The (110) surface of TaRh2Al in P4/mmm (10.2 Å film) was studied in HSE03, where its workfunction equals 4.64 eV.
Within N12-SX, oxygen-site phosphorus (P_O) (site 3 of 6) in monoclinic Bi2S3O12 in C2/c, #15 (1 in 24) is found to have a calculated widest DOS gap near the Fermi level E_F of 2.519 eV, a calculated gap between the highest occupied and lowest unoccupied levels of 2.519 eV, a net spin magnetisation per cell of 1 μ_B and a maximum local spin moment of 0.415 μ_B.
Within r2SCAN+SOC, the (100) surface of SrScIn in P4/nmm (12.3 Å film) is found to have an E_vac − E_CBM of 3.14 eV.
Within TASK, tetragonal TaCoCuAl in P4mm, #99 is found to have a calculated E_g of 0.00 eV.